- methylated amorphous SiO2 (a model of SiOCH), with 2.8 Si-CH3 and 1.4 OH per nm², reaction [C5H9O2]* + Ru(EtCp)2 → EtCp* + [C5H9O2]Ru(EtCp) (Ru(EtCp)2 = bis(ethylcyclopentadienyl)ruthenium) at a full inhibitor layer of pivalic acid (bound by tBuCOOH + OH* → C5H9O2* + H2O; 0.7 per nm²), 1.45 nm² cell, gas at 10 Pa: transition-state theory on rev-vdW-DF2//r2SCAN+rVV10 (remark: not checked against measurements; a higher saddle may lie on the way; from a constrained structure, not a true saddle; one patch of a glass that a learned potential made; the slab may have a lower form; with estimated vibrations) log10 of the net turnover frequency in s⁻¹ at 150 °C, neglecting competing reactions -43.3, log10 of the net turnover frequency in s⁻¹ at 250 °C, neglecting competing reactions -35.3, log10 of the net turnover frequency in s⁻¹ at 350 °C, neglecting competing reactions -29.8
- PdCu4 (space group P42/m, tetragonal), r2SCAN-optimized geometry: PBEsol + Boltzmann transport with a constant mean free path (remark: not checked against measurements) transverse Lorentz-force magnetoresistance Δρ/ρ (mean over three axes, B × MFP = 100 T nm) 7.1 %, transverse Lorentz-force magnetoresistance Δρ/ρ (mean over three axes, B × MFP = 1000 T nm) 110 %, orbital LMR at B × MFP = 100 T nm (mean of three axes) 4.0 %, orbital LMR at B × MFP = 1000 T nm (mean of three axes) 47 %
- a-InGaZnO4 (cooling rate 270 K/ps), In atom (bonded to 5 O; to 6 O without the defect; 2.54 Å from the defect) at an O vacancy (charge 0; the missing O was bonded to 2 In and 1 Ga; nearest metals Ga at 1.7 Å, In at 2.0 Å, In at 2.5 Å, Zn at 2.9 Å and In at 3.0 Å): r2SCAN meta-GGA (remark: such values missed their lab check, which had only other elements; a learned potential made the glass) ¹¹⁵In C_Q 274 MHz, EFG tensor asymmetry 0.76
- surface reaction RuF_ad → Ru_ad + F_ad on C/Ru(0001) (C precoverage 3.9 atoms nm⁻²), 1.02 nm² of surface per periodic cell: r2SCAN+rVV10//rev-vdW-DF2 (remark: the same calculation in rev-vdW-DF2 missed its lab check on clean surfaces' barriers; the search may have missed a lower arrangement of the layer) activation barrier relative to the adsorbed reactant 1.09 eV, activation energy of the reverse reaction from the separately adsorbed products 0.14 eV, TS energy shift, covered minus clean surface, gas-referenced 0.27 eV
- diffusion of the interstitial H in bulk θ-CuAl2: RPBE (remark: not checked against measurements) diffusion barrier 0.12 eV
- aqueous Ge-H hydrolysis of the SiGe model cluster GeH2(SiH3)-H by H2O, neat H₂O, direct path not via an adduct, 3 added explicit H₂O: DLPNO-CCSD(T)/CBS//B3LYP-D4 plus ωB97M-V/SMD solvation (remark: this method missed its lab check; the change with temperature is unreliable; ωB97M-V's barriers for Ge and SiGe are far above those from measured etch rates) log₁₀(k_TST/s⁻¹) per bond (pure H₂O, 80 °C) -19.6, log₁₀(k_TST/s⁻¹) per bond (pure H₂O, 160 °C) -15.1
- alpha-Al2O3 (space group R-3c), Ga on Al's site next to a vacancy of O, charge +2, atom: O with 1 Ga at 1.89 Å and 3 Al at 1.90 to 2.00 Å, 1.9 Å from the defect: PBEsol ΔSCF on r2SCAN geometries (remark: such values missed their lab check) E_B(O 1s) − E_B(O 1s, perfect crystal) 1.08 eV
- gas-phase dissociation Ir(MeCp)(chd) → Ir(chd) + MeCp, chd: 1,3-cyclohexadiene: r2SCAN-D4//ωB97X-D3(BJ) (remark: not checked against measurements) bond strength (BDE, 0 K) 5.18 eV